{"formula": "Rh_Si defect 5.0 Å beneath the Ni/Si-terminated (010) surface of NiSi", "case": "lattice parameters b < a < c", "xc": "r2SCAN+rVV10 on rescaled rev-vdW-DF2 geometries", "remark": "the same calculation in rev-vdW-DF2 missed its lab check on pure metals", "energy to replace one silicon atom with rhodium using the elemental solids as reservoirs [eV]": 2.01}
{"formula": "reactant complex of the gas-phase reaction Ru(C2H5)Cp(CO)2 + Si(CH3)(OSiH3)3 → Ru(C2H5)(CH3)(CO)2 + Si(OSiH3)3(cyclo[CHCHCHCHCH])", "case": "singlet; second reactant: a molecular model of a methyl; surface modeled: a low-k organosilicate", "xc": "PBE0-D3(BJ)//ωB97X-D3(BJ)", "remark": "not checked against measurements", "enthalpy relative to the separated reactants at 298 K [kJ mol⁻¹]": -26.3}
{"formula": "fully oxygen-covered TiN(111), with the O adatoms extending the N sublattice and a third of them carrying H", "case": "C atom (in C8H27HfN4; bonded to 3 H and N; one of 8 alike) of reacted Hf(NMe2)4 (turned into C8H27HfN4 (with H3 from the slab, on O)), surface concentration Γ = 0.62 nm⁻²", "xc": "PBEsol ΔSCF on r2SCAN+rVV10 geometries", "remark": "not checked against measurements; an idealized termination; other products may be lower; the hole is probably overscreened in this small cell", "core-level C 1s binding-energy shift (relative to C bonded to 3 H and N in gaseous Hf(NMe2)4, a mean over 8 such atoms, after adding the adsorbate-free surface's work function) [eV]": -0.20}
{"formula": "AlGaSb2", "sg": "P-4m2, tetragonal", "case": "Si_Al, atomically ordered alloy, each species in equilibrium with its pure elemental phase", "xc": "rev-vdW-DF2 with HSE06 band edges", "remark": "not checked against measurements", "defect formation energy E^f for a mid-gap Fermi level [eV]": 1.02, "q minimizing the formation energy E_f(q) at EF = Eg/2 above the VBM [e]": 1}
{"formula": "otherwise adsorbate-free Si0.5Ge0.5(001) 2×1 surface, epitaxially strained to Si (−2.0%)", "case": "reaction AlCl2* → AlCl* + Cl* (decomposition of an adsorbed fragment; the group's Cl moves to a surface Si atom that is two bonds from its site, and its Al atom bonds to a surface Si atom that is bonded to its site) at the two atoms of one dimer (Si-AlCl2 and Si-Cl), 2.36 nm² surface cell", "xc": "transition-state theory on HSE06-D3(BJ)//r2SCAN+rVV10", "remark": "r2SCAN+rVV10 missed its lab check on barriers; one random arrangement of the alloy; the surface rearranged as it relaxed", "log10 of the rate coefficient for crossing the barrier, in s⁻¹, at 400 °C": 11.0, "log10 of the rate coefficient for crossing the barrier, in s⁻¹, at 600 °C": 11.2, "log10 of the rate coefficient for crossing the barrier, in s⁻¹, at 800 °C": 11.3, "log10 of the rate coefficient for crossing the barrier, in s⁻¹, at 1000 °C": 11.4}
{"formula": "Fd-3m Ge_(1−x)Be_x with x = 0.781% (3.4×10²⁰ substitutional Be atoms per cm³)", "case": "neutral dopants in a periodic supercell, undoped r2SCAN lattice parameters, without SOC, CBM taken at L", "xc": "r²SCAN", "remark": "not checked against measurements", "Fermi-surface band velocity as a fraction of the undoped band's, corrected for folding by the dopant superlattice": 0.99, "band-unfolding weight on the Fermi surface [%]": 89, "Be character of the band at the Fermi surface [%]": 1.8, "site-projected band weight at the Fermi surface (replaced atom, before doping) [%]": 0.8}
{"formula": "Bi_Ti in a-TiSi", "case": "avg. over sites", "xc": "r²SCAN", "remark": "not checked against measurements; a learned potential made the glass; some hops end in hardly any well; only 2 sites gave a value; sites were chosen for an easy hop of the host's atom", "barrier to jump into a neighbouring Ti vacancy [eV]": 0.31}
{"formula": "gas-phase dissociative electron attachment e⁻ + TaCl3(OEt) → TaCl3⁻ + OEt", "xc": "CCSD(T)//ωB97X-D3(BJ)", "remark": "not checked against measurements; a ground state's spin is unsure; a structure keeps a stray imaginary mode", "thermochemical threshold Eth(0 K) [eV]": 3.25}